compound, symmetry, system, functional, remark, E_form [eV/atom]
ordered W0.5Mo0.5SeS, P-6m2, 2/2 SL, SCAN, doubtful: it includes the strain energy of another functional's geometry, -0.72